1. tetragonal Sc2IrAuC (space group P4/mmm, tetragonal): r2SCAN zz component of the Sc electric-field-gradient tensor in its principal axis system -6.56 ×10²¹ V/m², electric field gradient asymmetry η at the scandium nucleus 0.41, abs(C_Q) for Sc 34.9 MHz, highest-frequency Sc NQR line 7.34 MHz, zz component of the C electric-field-gradient tensor in its principal axis system -2.76 ×10²¹ V/m², electric field gradient asymmetry η at the carbon nucleus 0.00